Simulation summary

With r2SCAN+rVV10, we obtain for cubic ZrN (100) on top of cubic SrO (100) (remark: this method failed a lab check: work of separation) an ideal work of separation (W$_{sep}$) of 0.704 J/m^2.

Calculations on monoclinic AlWO$_4$ (20$\bar{1}$) on top of cubic InP (110) with r2SCAN+rVV10 yield an ideal work of separation (W$_{sep}$) of 0.552 J/m^2, a shortest distance across the interface of 1.65 angstrom and an interface dipole of 0.757 eV.

With r2SCAN+rVV10, we obtain for hexagonal NbN (10$\bar{1}$0) on top of orthorhombic LaRh (111), lattice match 3 an ideal work of separation (W$_{sep}$) of 2.38 J/m^2, a shortest distance across the interface of 2.00 angstrom and an interfacial contact potential of 2.35 eV.

With r2SCAN+rVV10, we obtain for P-3m1 Ag2F(01-11) on Fm-3m Cu(110) an ideal work of separation (W$_{sep}$) of 1.93 J/m^2, a shortest distance across the interface of 2.05 angstrom and an interfacial contact potential of 0.231 eV.